Calculated properties

- Rb2AsF5 (Cmcm): DFT (r2SCAN) r2SCAN-calculated gap in the absence of spin-orbit effects 5.69 eV
- rhombohedral Li6OsO6 (R-3, No. 148): DFT (r2SCAN) abs(m_spin) on Os (SOC) 0.84 μ_B
- orthorhombic FePt3 (Cmmm, No. 65): DFT (r2SCAN) net magnetization 0.88 T, spin polarization at EF -39 % [experiment: FePt3 (disordered fcc, Fm-3m): saturation moment per atom = 1 μB (disordered by cold working, low temperature)]
- inverse perovskite Ba3PbO: r2SCAN+rVV10 (remark: metallic, and in good metals electrons carry most of the heat) Pugh's ductility index (B/G) 1.44, speed of sound (longitudinal) 3.48 km/s, vt 2.09 km/s, Debye sound velocity vD 2.31 km/s, T_Debye 216 K, minimum lattice thermal conductivity κ_min 0.42 W m-1 K-1
- monoclinic C7H6ClN5 (P21/c, No. 14): r2SCAN+rVV10 shifted to the HSE06 gap energy at which direct absorption first reaches 1 per micrometre 4.73 eV, computed energy difference ΔE (absorption onset minus band gap) 0.04 eV, energy at which direct absorption first reaches 10 per micrometre 4.80 eV, α_direct at λ = 589 nm 0.00 per μm, ideal solar cell efficiency for a 0.5 μm thick absorber with direct absorption only 0.0 %
- tetragonal Co2PdGa3 (P4/mmm, No. 123): DFT (r2SCAN) formation energy -0.30 eV per atom
- Ta2NbMo (P4/mmm): DFT (r2SCAN) mean Bader basin volume V_Bader of Ta 17.1 Å3, mean Bader basin volume V_Bader of Nb 17.1 Å3, mean Bader basin volume V_Bader of Mo 18.0 Å3
- ZnF2·2H2O (C2/m): r2SCAN+rVV10 shifted to the HSE06 gap index of refraction at 589 nm for light polarized 35° from the c-axis 1.46, refractive index for 589 nm light polarised parallel to the b-axis 1.51, refractive index at 589 nm for light polarized at 46° to a 1.52
- Mo2Si4O7(PO4)4 (P-1): hybrid DFT (HSE06) computed Eg^dir 3.43 eV
- CrGa4 (Im-3m): DFT (r2SCAN) chromium 3d occupation number per atom 5.6, centre of gravity of the occupied Cr 3d states with respect to the Fermi energy -1.29 eV, gallium 4s occupation number per atom 1.1, centre of gravity of the occupied Ga 4s states with respect to the Fermi energy -5.78 eV, gallium 4p occupation number per atom 1.9, centre of gravity of the occupied Ga 4p states with respect to the Fermi energy -3.04 eV
- monoclinic K5AmO6 (C2/m, No. 12): DFT (r2SCAN) potassium 3p occupation number per atom 5.9, potassium 3p band centre (filled states only, valence band top at zero) -13.00 eV, americium 6d occupation number per atom 1.6, americium 6d band centre (filled states only, valence band top at zero) -3.27 eV, americium 5f occupation number per atom 5.7, americium 5f band centre (filled states only, valence band top at zero) -2.31 eV
- monoclinic Sr3Au3Zn8 (C2/m, No. 12): DFT (r2SCAN) distance between nearest zinc atoms 2.61 Å, Au–Zn nearest-neighbor distance 2.65 Å, Sr–Zn nearest-neighbor distance 3.14 Å
- triclinic C18H16CdN14O2 (P-1, No. 2): r2SCAN+rVV10 shifted to the HSE06 gap long-wavelength index of refraction 1.85, ion-clamped dielectric constant 3.42, index of refraction at 589 nm 1.91, double refraction at long wavelengths 0.514, birefringence at 589 nm 0.597, Abbe coefficient 19
- orthorhombic SiO2 (silica) (Ima2, No. 46): DFT (r2SCAN) Si–O nearest-neighbor distance 1.60 Å
- tetragonal Mg2Zr2CuAgAu2 (P-4m2, No. 115): DFT (r2SCAN) small-sphere absorption in water over the 400–700 nm range 22 μm²/μm³, small-sphere absorption in water over the 700–1350 nm range 6.4 μm²/μm³
- tetragonal Ta2MoIr (P4/mmm, No. 123): DFT (r2SCAN) unscreened intraband plasma energy 5.36 eV, minimum unscreened ħω_p over polarizations 4.97 eV, energy of the lowest-lying plasmon 16.40 eV, solar absorptivity of the opaque material 39 %, light transmittance τv of a 10 nm layer 11 %, spectral width of the indefinite-permittivity range 0.00 eV
- rhombohedral Ca2CuO2Br (R-3m, No. 166): DFT (r2SCAN) formation energy -2.32 eV per atom
- tetragonal Ba2Mg4AgSn3 (P-4m2, No. 115): DFT (r2SCAN) barium 5p occupation number per atom 6.0, centre of gravity of the occupied Ba 5p states with respect to the Fermi energy -14.03 eV, silver 4d occupation number per atom 9.9, centre of gravity of the occupied Ag 4d states with respect to the Fermi energy -5.16 eV, tin 5s occupation number per atom 1.7, centre of gravity of the occupied Sn 5s states with respect to the Fermi energy -7.31 eV
- tetragonal Zr5Ni (P4/mmm, No. 123): DFT (r2SCAN) mean Bader basin volume V_Bader of Zr 21.0 Å3, mean Bader basin volume V_Bader of Ni 19.2 Å3
- Ti3AlN (Pm-3m): DFT (r2SCAN) (remark: metallic, and in good metals electrons carry most of the heat) Pugh's ductility index (B/G) 5.78, speed of sound (longitudinal) 6.96 km/s, vt 2.61 km/s, Debye sound velocity vD 2.96 km/s, T_Debye 367 K, minimum lattice thermal conductivity κ_min 1.2 W m-1 K-1
- C12H4F6 (C2/c): r2SCAN+rVV10 mean atoms-in-molecules (AIM) charge on C 0.30 e, mean atoms-in-molecules (AIM) charge on H 0.13 e, mean atoms-in-molecules (AIM) charge on F -0.68 e
- rhombohedral TlBi2InO6 (R3, No. 146): DFT (r2SCAN) atomic volume 15.0 A^3/atom
- Sc6P3Se2S (C2/m): DFT (r2SCAN) Sc–P nearest-neighbor distance 2.59 Å, Sc–S nearest-neighbor distance 2.71 Å, Sc–Se nearest-neighbor distance 2.76 Å
- cubic YScMg2 (Fm-3m, No. 225): DFT (r2SCAN) wavelength of the reflectance dip 540 nm, reflectance R(λ_dip) 48 %
- monoclinic C6H6CdN8O4 (C2/c, No. 15): r2SCAN+rVV10 cadmium 4d occupation number per atom 10, cadmium 4d band centre (filled states only, valence band top at zero) -5.72 eV, carbon 2p occupation number per atom 2.4, carbon 2p band centre (filled states only, valence band top at zero) -5.56 eV, oxygen 2p occupation number per atom 4.8, oxygen 2p band centre (filled states only, valence band top at zero) -2.60 eV
- triclinic (O2)Sb(Cl2)F6 (P-1, No. 2): r2SCAN+rVV10 separation of the two highest valence bands in the VBM spin channel 0.15 eV
- monoclinic VCrP4 (Cm, No. 8): DFT (r2SCAN) maximum integrated spin magnetization within an atomic sphere 0.63 μ_B
- monoclinic Tb3NTe3 (P21/c, No. 14): r2SCAN+rVV10 Tb–N nearest-neighbor distance 2.21 Å, Tb–Te nearest-neighbor distance 3.01 Å
- orthorhombic Sc5Pd6Ga (Immm, No. 71): DFT (r2SCAN) mean Bader basin volume V_Bader of Sc 10.6 Å3, mean Bader basin volume V_Bader of Pd 23.0 Å3, mean Bader basin volume V_Bader of Ga 16.2 Å3
- Y4RuSn (C2/c): DFT (r2SCAN) yttrium 4d occupation number per atom 2.0, centre of gravity of the occupied Y 4d states with respect to the Fermi energy -1.64 eV, ruthenium 4d occupation number per atom 7.5, centre of gravity of the occupied Ru 4d states with respect to the Fermi energy -2.15 eV, tin 5s occupation number per atom 1.4, centre of gravity of the occupied Sn 5s states with respect to the Fermi energy -7.49 eV
- orthorhombic KYZnTe3 (Cmcm, No. 63): r2SCAN+rVV10 energy above the convex hull 15 meV/atom, atomisation energy per atom 3.68 eV per atom, density ρ 4.92 g/cm3, DFT+SOC formation energy -1.265 eV per atom
- orthorhombic MgAgCd2 (Pmmn, No. 59): DFT (r2SCAN) plasma frequency 7.44 eV, root mean square (RMS) electron velocity on the Fermi surface 12.8 ×10⁵ m/s, ρ0 × λ 11.8 ×10⁻¹⁶ Ω m², min. plasma freq. 6.99 eV, plasma frequency along the direction where it is highest 7.71 eV, ρλ product along the best axis 11.1 ×10⁻¹⁶ Ω m²